Computed values

| crystal | space group | case | method | surface energy per unit area [J m⁻²] |
|---|---|---|---|---|
| Mg₂Zr₂Ti(1 1 0) surface | I4/mmm | film 4.3 angstroms in thickness | r²SCAN+D3(BJ)-ATM | 1.50 |